DFT results

Pmn21-HfO2 (polar orthorhombic) as a freestanding (101) slab 5 cation layers thick, indexed on a 3.4 × 5.1 × 3.8 Å cell, bare, faces named by its polarization as cut
functional: PBEsol on r²SCAN+rVV10 geometries
remark: not checked against measurements; the film left that phase as it relaxed, and what it became depends on the search
slab energy in excess of the bulk crystal divided by the total area of both surfaces: 1.425 J/m^2
energy above the bulk monoclinic (P21/c) polymorph: 580.0 meV per cation
vacuum level (VL) offset of the +P face with respect to the −P face: -0.04 eV